| Compound | System | Theory | Remark | Result |
|---|---|---|---|---|
| SiCl4 on CoSi(100) (Co/Si termination) precovered by 1,4-diisopropyl-1,4-diazabutadiene at 0.6 per nm² | 1.56 nm² cell, iPr-dad: 1,4-diisopropyl-1,4-diazabutadiene | RPBE//rev-vdW-DF2 | the same calculation in rev-vdW-DF2 missed its lab check on clean surfaces | ΔE_ads (negative for stable adsorption) 0.46 eV |
| CH3 adsorbed on Si-terminated IrSi(011) (axes b < a < c) precovered with 8.9 CH3 per nm² | 1.57 nm² cell | optB88-vdW//rev-vdW-DF2 | the same calculation in rev-vdW-DF2 missed its lab check on clean surfaces; the layer has a lower arrangement that the search missed | ΔE_ads (negative for stable adsorption) -1.39 eV; ΔΔE_ads vs. clean surface (positive = weaker binding) 1.27 eV |
| Si2Cl6 on wurtzite ZnO(0001) hydroxylated with 5.6 bridging OH per square nanometre | coverage 0.92 × 10¹⁴ cm⁻², molecular state | r2SCAN+rVV10 | not checked against measurements; the slab has an unscreened polarization field; at best metastable, as a reacted form is lower in r2SCAN+rVV10; a bond of the surface opens | binding energy to the surface (negative if bound) -2.20 eV |
| WCl5 on fluorinated rutile SnO2(110) (4.7 terminal F and 4.7 bridging F per nm²) | coverage 0.78 × 10¹⁴ cm⁻², molecular state | RPBE-D3//r2SCAN+rVV10 | not checked against measurements; a self-trapped state could be lower; the gap nearly closes, so it's sensitive to the cell and method; depends on the slab's thickness | binding energy to the surface (negative if bound) -1.57 eV |
| InMe3 adsorbed on β-Si3N4(0001) with 6.0 Si-H and 6.0 NH per nm² | coverage 0.67 × 10¹⁴ cm⁻², molecular state | rev-vdW-DF2//r2SCAN+rVV10 | not checked against measurements | binding energy to the surface (negative if bound) -0.71 eV |
| NiCp(NO) adsorbed on Al/Ni-terminated NiAl(110) precovered with 12.8 Al per nm² | 0.94 nm² surface supercell | optB88-vdW//rev-vdW-DF2 | the same calculation in rev-vdW-DF2 missed its lab check on clean surfaces; the surface itself rearranges | ΔE_ads (negative for stable adsorption) -3.58 eV |
| RhH(CO)4 on Rh(111) with 9.9 preadsorbed H atoms per nm² | 1.01 nm² surface supercell | r2SCAN+rVV10//rev-vdW-DF2 | the same calculation in rev-vdW-DF2 missed its lab check on clean surfaces; an adsorbed state may be short-lived; it may split as it lands; the slab's lower magnetic state isn't used | ΔE_ads (negative for stable adsorption) -3.98 eV |
| MoHCp(CO)3 adsorbed on Mo(110) precovered with 9.1 CO per nm² | 1.75 nm² surface supercell | rev-vdW-DF2 | this method missed its lab check on clean surfaces | ΔE_ads (negative for stable adsorption) -4.14 eV |
| Al(C2H5)3 adsorbed on Al-terminated Al3Ti(110) precovered with 5.0 C2H5 per nm² | 1.4 nm² cell | rev-vdW-DF2 | this method missed its lab check on clean surfaces; it may split as it lands | ΔE_ads (negative for stable adsorption) -0.57 eV |
| Ni(PF3)4 on the Ni/Si-terminated (111) surface of NiSi at an initial Cl coverage of 5.2 atoms nm⁻² | 1.54 nm² surface supercell | rev-vdW-DF2 | this method missed its lab check on clean surfaces; the search may have missed a lower arrangement of the layer | ΔE_ads (negative for stable adsorption) -0.51 eV; ΔΔE_ads vs. clean surface (positive = weaker binding) 0.02 eV |
| cyclo[CH(SiH3)CHCHCHCH] adsorbed on Mo/Si-terminated tetragonal MoSi2(110) | - | rev-vdW-DF2 | this method missed its lab check; some starts fell apart, so it may be short-lived | ΔE_ads (negative for stable adsorption) -2.46 eV; reaction energy to form it from the gases SiH4, CH4 and H2 3.53 eV |
| AlCl3 adsorbed on Al-terminated Al3Ta(110) precovered with 3.6 N(CH3)2 per nm² | 1.4 nm² cell | rev-vdW-DF2 | this method missed its lab check on clean surfaces | ΔE_ads (negative for stable adsorption) -1.78 eV; ΔΔE_ads vs. clean surface (positive = weaker binding) 0.54 eV |
| Ru(EtCp)2 adsorbed on Al-terminated RuAl(100) precovered with 6.2 CH3 per nm² | 1.61 nm² cell | RPBE//rev-vdW-DF2 | the same calculation in rev-vdW-DF2 missed its lab check on clean surfaces | ΔE_ads (negative for stable adsorption) 1.28 eV |
| Ir(acac)(CO)2 adsorbed on Ir(111) precovered with 5.6 NH per nm² | 1.61 nm² cell, acac: acetylacetonate | rev-vdW-DF2 | this method missed its lab check on clean surfaces; the layer has a lower arrangement that the search missed; the search may have missed a lower arrangement of the layer | ΔE_ads (negative for stable adsorption) -2.39 eV |
| H2 on the Al-precovered (14.3 atoms nm⁻²), Al/Co-terminated CoAl(110) surface | 0.91 nm² surface supercell | optB88-vdW//rev-vdW-DF2 | the same calculation in rev-vdW-DF2 missed its lab check on clean surfaces; an adsorbed state may be short-lived | ΔE_ads (negative for stable adsorption) -0.07 eV |
| Ti(CH3)2Cp2 adsorbed on Si/Ti-terminated C54-TiSi2(131) (axes a < b < c) | - | r2SCAN+rVV10//rev-vdW-DF2 | the same calculation in rev-vdW-DF2 missed its lab check | ΔE_ads (negative for stable adsorption) -1.99 eV; formation energy (reference species: Ti(s), CH4(g), H2(g)) 10.74 eV |